Simulation summary

HLE17 gives tetragonal HfOSe (space group P4/nmm, #129) ((110) plane strained biaxially by -2.25%, remaining dimensions unchanged) a theoretical direct gap Eg,dir of 1.185 eV.
DFT (PBEsol) gives tetragonal Mg₂Zr₂PdPtIn₂ (space group P4̄m2, #115) an atomic volume of 19 Å^3/atom.